compound, symmetry, case, functional, result
VTa2B2, P4/mbm, cell parameters taken from VMo2B2, PBEsol, intrinsic resistivity at 300 K 6.6 μΩ cm
ilmenite-type ZnSiO3, -, -0.75% strain applied along the [1-100] axis, PBEsol, calculated minimum direct band gap 4.127 eV
NaFe2IO6, R3, -, HISS, net magnetic moment μ 0.00 μB/atom
MnP-type IrSi, Pnma, -, HSEsol+SOC, calculated energy band gap 0.00 eV